compound & symmetry & theory & birefringence Δn & index of refraction (n) \\
\hline
monoclinic perovskite bismuth scandium oxide & - & HSE06, of the electrons alone, at long wavelengths & 0.091 & 2.196 \\
wurtzite-stannite Cu2CdGeS4 & Pmn21 & r²SCANh, of the electrons alone, at long wavelengths & 0.094 & 2.609 \\
calcium metaborate(I) & - & r²SCANh, of the electrons alone, at long wavelengths & 0.123 & 1.631 \\
orthorhombic InAl$_{2}$N$_{3}$ & Cmc2$_{1}$ & r²SCANh, of the electrons alone, at long wavelengths & 0.049 & 2.209 \\